* amorphous SiO2 with 4.1 OH/nm², reaction O-H* + O-InMe2* → (O)2InMe* + CH4 (later ligand exchange; following O-H* + InMe3 → O-InMe2* + CH4; the grafted In is bonded to one O of the surface), A = 1.45 nm² per surface cell: transition-state theory on ωB97M-V//r2SCAN+rVV10 with a CCSD(T) cluster correction (remark: r2SCAN+rVV10 missed its lab check on barriers; one patch of a glass that a learned potential made) log10 of the rate constant of crossing the barrier in s⁻¹ (100 °C) -1.8, log10 of the rate constant of crossing the barrier in s⁻¹ (200 °C) 1.2, log10 of the rate constant of crossing the barrier in s⁻¹ (300 °C) 3.2, log10 of the rate constant of crossing the barrier in s⁻¹ (400 °C) 4.6
* InGaZnO4 in a low-density amorphous state at 5.24 g/cm³, O atom (bonded to 1 Ga and 2 Zn at 1.87 to 1.91 Å), pristine structure from quench run 4: r2SCAN with semicore states (remark: such values missed their lab check; a learned potential made the glass) quadrupole coupling C_Q of ¹⁷O 5.04 MHz